PBE+D3(BJ) gives SrO (P4/nmm) a computed smallest valence-to-conduction band gap at the same k-point of 3.230 eV. As measured, SrO (NaCl type, Fm-3m) has a smallest direct gap of 5.79 eV (single crystal, 2 K, direct gap at X point).
rev-vdW-DF2 gives Mo2SeTe3 (P-6m2) a directionally averaged hole effective mass (harmonic mean) of 1.473 m₀.
LDA predicts that HfNbV2O8 (P2/m) (+1.5% biaxial strain in the (001) plane) has a cell volume per atom of 10.8 Å3/atom.
LDA predicts that PbZrO3 (P4mm) (-1.5% biaxial strain in the (001) plane) has a computed electronic band gap of 2.13 eV.